Calculated properties

BEEF-vdW on rev-vdW-DF2 geometries gives an ordered monolayer of the aminosilane C22H49NSi (O-H* + R-SiMe2(NMe2) → O-SiMe2R* + HNMe2, R = octadecyl) on OH/NH-terminated β-Si₃N₄(0001) (6.0 and 6.0 nm⁻², respectively) (1-molecule cell, 2 molecules/nm²) (remark: this kind of calculation missed its lab check; such changes were mostly too negative) a coating-induced vacuum level shift without band bending of -1.05 eV.

rev-vdW-DF2//r²SCAN+rVV10 gives the reaction NH3(g) + C2H5* → NH2* + C2H6(g) (exchange with a surface group; the molecule's H atom bonds to the surface group's C atom, and the rest of the molecule stays on the surface) at a surface Ga atom on otherwise uncovered (11-20) surface of GaN (with an H-terminated N neighbour, 1.14 nm² supercell) (remark: not checked against measurements) an activation energy with respect to the adsorbed reactant of 1.75 eV, an apparent barrier referenced to separated reactants of 0.44 eV and an activation energy of the reverse reaction starting from the adsorbed products of 1.24 eV.

transition-state theory on rev-vdW-DF2//r²SCAN+rVV10 predicts that the reaction HfCp(OMe)3 → Hf(C5H5)(OMe)2* + OMe* (HfCp(OMe)3 = (cyclopentadienyl)trimethoxohafnium) at a full inhibitor layer of bis(dimethylamino)dimethylsilane (bound by SiMe2(NMe2)2 → SiC6H17N2* + ½ H2; 1.9 per nm²) on bare Ru(0001) (1.57 nm² cell, gas at 10 Pa) (remark: not checked against measurements; the inhibitors move aside, over an unknown barrier; with estimated vibrations) has a log10 of the rate constant from the adsorbed state in s⁻¹ at 250 °C of -15.1.

LAK + Boltzmann transport with a constant mean free path gives L12 Zr₃Al (r2SCAN-relaxed structure) (remark: not checked against measurements) a relative resistivity change in a transverse magnetic field (orbital effect, averaged over three axes, B times mean free path of 100 T nm) of 1.4 %, a relative resistivity change in a transverse magnetic field (orbital effect, averaged over three axes, B times mean free path of 1000 T nm) of 35 %, a longitudinal orbital magnetoresistance Δρ/ρ at Bℓ = 100 T nm, averaged over three axes of 0.79 % and a longitudinal orbital magnetoresistance Δρ/ρ at Bℓ = 1000 T nm, averaged over three axes of 12 %.

r²SCAN gives F migration by the interstitial mechanism in α-Al2O3 (R-3c) (path: the lowest for long-range travel, charge -1) (remark: not checked against measurements) a migration energy barrier of 2.39 eV, an activation volume for migration (positive when the barrier increases with pressure) of 3.2 Å3, a dE_m/dε for in-plane biaxial strain, (001) plane (ε > 0 in tension) of -43 meV/%, a lower limit over orientations of the slope of hopping barrier versus tensile strain, uniaxial loading along [100] of -16 meV/% and a largest (most positive) strain coefficient of the migration energy among orientations, under uniaxial tension along [100] of -15 meV/%.

RPBE on r²SCAN+rVV10 geometries predicts that one Pt atom on free-standing monolayer 1T-HfS2 with two S vacancies, one in each face and as close as they can be (remark: not checked against measurements; leaving the opening costs more) has a barrier to cross the sheet from its landing position of 1.60 eV.

r²SCAN+rVV10 predicts that SiMeCl3 adsorbed on bare Mo(110) (intact molecule, surface coverage 0.89 nm^-2) (remark: this method missed its lab check; at best metastable, as a reacted form is lower in r2SCAN+rVV10) has a ΔE_ads (negative means binding) of -0.81 eV.

r²SCAN ΔSCF on r²SCAN+rVV10 geometries gives a Mg atom (in HMgO; bonded to O, and to 3 O of the surface) of the adsorbed product of the step O-Mg(C5H5)* + H2O → O-Mg(OH)* + CpH (earlier: MgCp2 binds at O-H and loses Cp as CpH) on amorphous InGaZnO₄ surface at a coverage of 6.9 OH per nm² (surface coverage 0.86 nm⁻²) (remark: not checked against measurements; one small patch, and a learned potential made the glass; the surface is metastable, as it has a lower form; the product may have lower forms) a core-level Mg 2p3/2 binding-energy shift (relative to Mg bonded to 10 C in gaseous MgCp2) of -0.98 eV, an initial-state part of the Mg 2p3/2 shift (relative to Mg bonded to 10 C in gaseous MgCp2) of -0.53 eV and a final-state (screening) part of the Mg 2p3/2 shift (relative to Mg bonded to 10 C in gaseous MgCp2) of -0.45 eV.

HSE predicts that S at a substitutional site in silicon-I (N↑ − N↓ equivalent to 0 μB at q = +2 and 1 μB at q = +1) (remark: such energies were too low in their lab check) has a vertical emission energy for radiative capture of an electron by the defect in charge state +2 of 0.58 eV, a vertical absorption energy for exciting an electron from the defect at charge +1 to the conduction band of 0.63 eV, a vertical optical emission energy, defect to valence band, charge +1 before capture of 0.50 eV and a vertical photoionization energy for hole emission from charge state +2 of 0.56 eV.

harmonic transition-state theory on r²SCAN+rVV10//rev-vdW-DF2 predicts that the reaction Ru(Me-amd)* + H* → Ru* + HMe-amd* on Ru/Si-terminated CsCl-type RuSi(110) (HMe-amd: N,N'-dimethylacetamidine, Me-amd: N,N'-dimethylacetamidinate) (remark: the same calculation in rev-vdW-DF2 missed its lab check on barriers; only an estimate, as no saddle converged) has a log10 of the site-normalized forward rate constant in s⁻¹ at unit coverages, 200 °C of -1.9, a log10 of the site-normalized forward rate constant in s⁻¹ at unit coverages, 300 °C of 0.4, a log10 of the site-normalized forward rate constant in s⁻¹ at unit coverages, 400 °C of 2.0 and a 300 °C reverse rate constant per site at unit coverages, log10(k/s⁻¹) of 6.2.

ωB97X-D3(BJ) predicts that gaseous SnH2I2⁻ (doublet, anion of: dihydridodiiodotin) has a distance from the tin centre to a ligand hydrogen atom of 1.731 Å, a distance from the tin centre to a ligand iodine atom of 2.880 Å, a ∠H–Sn–H of 104 °, a smallest angle subtended at tin by its hydrogen and iodine neighbours of 97 °, a largest angle subtended at Sn by H and I of 98 ° and a ∠I–Sn–I of 156 °.

transition-state theory on r²SCAN+rVV10 gives the reaction O-H* + Mo(NMe2)4 → O-Mo(NMe2)3* + HNMe2 (Mo(NMe2)4 = tetrakis(dimethylamido)molybdenum) at a full inhibitor layer of acetic acid (bound by AcOH + OH* → C2H3O2* + H2O; 3.4 per nm²), less one molecule per cell, on a-SiO₂ with a surface OH coverage of 4.1 per nm² (10 Pa gas pressure, 1.45 nm² cell) (remark: not checked against measurements; one patch of a glass that a learned potential made; the slab has a lower form; with estimated vibrations) an Arrhenius activation energy for desorption of the gaseous product at 250 °C of 0.82 eV, a log10 of the prefactor of desorption of the gaseous product in s⁻¹ at 250 °C of 18.9 and a log10 of the rate coefficient for desorption of the gaseous product in s⁻¹ at 250 °C of 11.0.

RPBE//rev-vdW-DF2 predicts that W(CH₂)(CH₃) adsorbed on the Si-terminated (112) surface of tetragonal WSi₂ (remark: the same calculation in rev-vdW-DF2 missed its lab check) has an energy of formation from W(s), CH₄(g) and H₂(g) of 1.91 eV.

HSE06-D3//r²SCAN+rVV10 predicts that BF3 adsorbed on 4H-SiC(0001), with one H on each top Si atom (coverage 1.02 per nm², intact) (remark: not checked against measurements) has a ΔE_ads (negative means binding) of -0.18 eV.

binary-encounter-Bethe (BEB) theory on Hartree-Fock orbitals with an ωB97M-V threshold predicts that gaseous MoO2ClI (name: chloroiododioxomolybdenum) (remark: not checked against measurements; Hartree-Fock's electronic state may differ from DFT's) has an electron collisional ionisation rate coefficient in a Maxwellian plasma with kT_e = 2 eV of 3.2e-16 m³/s, an electron collisional ionisation rate coefficient in a Maxwellian plasma with kT_e = 3 eV of 2.7e-15 m³/s, an electron collisional ionisation rate coefficient in a Maxwellian plasma with kT_e = 5 eV of 1.8e-14 m³/s and an electron collisional ionisation rate coefficient in a Maxwellian plasma with kT_e = 10 eV of 9.3e-14 m³/s.

scalar-relativistic r²SCAN predicts that the titanium–mercury neutral-atom pair in isolation (lowest electronic state found, head-on collision, vs. center-of-mass energy) (remark: not checked against measurements; r2SCAN's free Ti atom has a configuration that isn't the lowest in CCSD(T)) has a distance of closest approach at 1 eV of 2.181 Å, a distance of closest approach at 3 eV of 1.986 Å, a distance of closest approach at 10 eV of 1.708 Å, a distance of closest approach at 30 eV of 1.428 Å and a distance of closest approach at 100 eV of 1.124 Å.